First-principles data

DFT-PBE gives CuPt-ordered Ga0.5Al0.5As (R3m, no. 160) (remark: without LO-TO splitting) a maximum zone-center phonon frequency (no LO-TO splitting) of 348 cm-1. PBE+D3(BJ) gives hexagonal molybdenum sulfide selenide (P-6m2, no. 187) a CBM effective mass of 0.66 m_e. DFT-PBEsol predicts that monoclinic FeLiS2O8 (C2/m, no. 12) (pressurized to 2 GPa) has a V/N of 11 Å³/atom. DFT-PBEsol gives sinoite (disilicon dinitride oxide) (pressurized to 5 GPa) a calculated bandgap energy of 5.3 eV. DFT-PBE gives a two-dimensional structure of Sb3GaSe4Te2 (ε_biax = +1% in plane) an average nearest-neighbor distance ⟨dNN⟩ of 2.696 Å, a z_max − z_min of the atomic positions of 7.917 Å, a distance from gallium to the closest atom in its first coordination shell of 2.437 Å and a largest Ga–ligand distance in the first coordination shell of 2.556 Å. GW (G0W0 from PBE) gives wurtzite AlN (P63mc) (-1.6% uniaxial strain along [0001]) a calculated bandgap energy of 5.7 eV. When unstrained AlN (2H, P63mc) is measured, the band gap is 6.2 eV (direct). HSE06@PBE gives tetragonal ordered Ca0.5Sr0.5HfO3 (P4/mmm, no. 123) a calculated bandgap energy of 5.6 eV. DFT-PBEsol gives tetragonal titanium orthosilicate (I-4, no. 82) a V/N of 21 Å³/atom. DFT (LDA) predicts that hexagonal Rb4PF (P-6m2, no. 187) has a calculated bandgap energy of 0.0 eV. DFT (r2SCAN) predicts that monoclinic Ti3Hf4N7 (C2/m, no. 12) (-1% uniaxial deformation along [010]) has a largest Ti–ligand distance in the first coordination shell of 2.291 Å and a mean transverse normal strain of 0.251 %. DFT-PBEsol predicts that tetragonal ordered PbZr0.5Ti0.5O3 (P4mm, no. 99) (-3% strain along [001], no Poisson relaxation) has a calculated bandgap energy of 2.4 eV. hybrid DFT (HSE06) predicts that MgO (Fm-3m) has a calculated bandgap energy of 6.5 eV. Measurements on MgO (Fm-3m) find a band gap of 7.8 eV (direct).